Crystal & Space group & System & Theory & Result \\
\hline
Ti2WNi & Fm-3m & +0.5% uniaxial strain along [001] & DFT (r2SCAN) & lowest ω$_{opt}$(Γ) (< 0 if imaginary) 191.6 cm-1 \\
Cu$_3$AgCl$_4$ & No. 121 & biaxially strained by +1.6% in the (001) plane & GFN1-xTB (tight binding) & lowest ω$_{opt}$(Γ) (< 0 if imaginary) 57.54 cm-1 \\
Al$_2$SeSI$_2$ & No. 2 & - & r²SCAN+D3(BJ) & lowest ω$_{opt}$(Γ) (< 0 if imaginary) 28.87 cm-1 \\
Al4SiC4 & P63mc & - & DFT (PBEsol) & lowest ω$_{opt}$(Γ) (< 0 if imaginary) 80.60 cm-1; orientationally averaged electronic relative permittivity ε$_r$,∞ 7.942; n$_{avg}$ (long-wavelength limit, mean over directions) 2.818; linear birefringence (e-ray index minus o-ray index) 0.217 \\